DFT results

## rocksalt MgO with 2 Mg replaced by Be in a supercell of 16 formula units, one quasi-random atomic arrangement, (001) film strained -1% along both in-plane directions, symmetry P1, pseudo-cubic axes ordered a ≤ b
r2SCAN+rVV10 results
remark: this method missed its lab check; r2SCAN+rVV10 missed a lab check of how strain shifts anatase's soft mode
proportion of the ionic dielectric response along b arising from the soft phonon: 0.16

## perovskite SrTiO<sub>3</sub> with 2 Ta substituting for Ti and 1 Sr vacancy per 8 formula units, lowest-energy config. found, stress = 0, SG P2, pseudocubic a ≤ b ≤ c
LDA results
remark: the same calculation in r2SCAN+rVV10 missed its lab check; the cell is polar, so this may be a frozen ferroelectric's response; omits the quantum motion that keeps real SrTiO3 non-polar
proportion of the ionic dielectric response along b arising from the soft phonon: 0.25

## anatase polymorph of TiO<sub>2</sub> doped substitutionally with 1 La (for Ti) and interstitially with 1 Li per 8 formula units, lowest-energy configuration found, zero stress, space group P1, axes of the ideal anatase cell with a ≤ b
LDA results
remark: the same calculation in r2SCAN+rVV10 missed its lab check; the cell is polar, so this may be a frozen ferroelectric's response
proportion of the ionic dielectric response along b arising from the soft phonon: 0.21
soft-mode fraction of the ionic dielectric constant along c: 0.13

## PbZrO<sub>3</sub> (perovskite), unstressed R3c structure, pseudo-cubic axes ordered a ≤ b ≤ c
PBEsol results
remark: the same calculation in r2SCAN+rVV10 missed its lab check; the cell is polar, so this may be a frozen ferroelectric's response
proportion of the ionic dielectric response along b arising from the soft phonon: 0.15
soft-mode fraction of the ionic dielectric constant along c: 0.15